First-principles data

- Tl2Co5O10 (P-1), (001) surface: RPBE (remark: relaxed again to a volume 9% larger than its try's) RPBE-calculated oxygen adsorption energy ΔE_O* 3.40 eV, RPBE-calculated chlorine adsorption energy ΔE_Cl* 0.45 eV, oxygen adsorption energy minus chlorine adsorption energy calculated with the RPBE functional 2.95 eV
- PbRh3O6 (001) (Cmcm): RPBE RPBE-calculated oxygen adsorption energy ΔE_O* 2.82 eV
- Cu3Au-type TiPt3 (111): RPBE RPBE-calculated oxygen adsorption energy ΔE_O* 0.17 eV, E_ads of CO (RPBE) -1.14 eV, RPBE adsorption energy difference ΔE_O − ΔE_CO 1.31 eV
- RuPt2 (0001) (P6_3/mmc), slab: large: RPBE RPBE-calculated oxygen adsorption energy ΔE_O* 1.94 eV, E_ads of OH (RPBE) 1.08 eV, RPBE adsorption energy difference ΔE_O − ΔE_OH 0.86 eV
- Ba2Pt3Ag8Cd6 (R-3m), (10-11) surface: RPBE RPBE-calculated oxygen adsorption energy ΔE_O* 0.26 eV, E_ads of CO (RPBE) -1.53 eV, RPBE adsorption energy difference ΔE_O − ΔE_CO 1.79 eV
- Y6N5F (131) (C2/m): RPBE RPBE-calculated oxygen adsorption energy ΔE_O* -1.34 eV
- IrB2 (11-1) (C2/m): RPBE RPBE-calculated oxygen adsorption energy ΔE_O* -0.06 eV, E_ads of CO (RPBE) -0.89 eV, RPBE adsorption energy difference ΔE_O − ΔE_CO 0.83 eV
- YPt3Cu6Au3 (001) (Imm2): RPBE (remark: relaxed again to a volume 11% larger than its try's) RPBE-calculated oxygen adsorption energy ΔE_O* 0.56 eV, E_ads of CO (RPBE) -1.35 eV, RPBE adsorption energy difference ΔE_O − ΔE_CO 1.92 eV
- Ni29Al5P5 (P4mm), (001) surface: RPBE RPBE-calculated oxygen adsorption energy ΔE_O* 0.30 eV, RPBE-calculated nitrogen adsorption energy ΔE_N* -0.20 eV, nitrogen adsorption energy minus oxygen adsorption energy calculated with the RPBE functional -0.50 eV
- La2Pb5Sn3 (010) (Cmmm): RPBE RPBE-calculated oxygen adsorption energy ΔE_O* 0.51 eV
- NaNi34Zn23GaGe5 (001) (Cmmm): RPBE RPBE-calculated oxygen adsorption energy ΔE_O* -0.36 eV, E_ads of CO (RPBE) -1.79 eV, RPBE adsorption energy difference ΔE_O − ΔE_CO 1.42 eV
- Cd2Al2C (01-15) (R-3m): RPBE RPBE-calculated oxygen adsorption energy ΔE_O* -0.77 eV
- Ni2CuAl (111) (P4/mmm): RPBE RPBE-calculated oxygen adsorption energy ΔE_O* -0.20 eV
- Ni2Pd4AgAu3 (001) (Pmma): RPBE RPBE-calculated oxygen adsorption energy ΔE_O* 2.58 eV, E_ads of OOH (RPBE) 4.34 eV, RPBE adsorption energy difference ΔE_O − ΔE_OOH -1.76 eV
- Na2Ir3O9 (010) (Cmcm), slab: large: RPBE (remark: relaxed again to a b axis 6% longer than its try's) RPBE-calculated oxygen adsorption energy ΔE_O* 2.96 eV, E_ads of OOH (RPBE) 3.80 eV, RPBE adsorption energy difference ΔE_O − ΔE_OOH -0.84 eV
- Sc2In2N (0001) (R-3m): RPBE RPBE-calculated oxygen adsorption energy ΔE_O* 0.46 eV, E_ads of CO (RPBE) -0.01 eV, RPBE adsorption energy difference ΔE_O − ΔE_CO 0.47 eV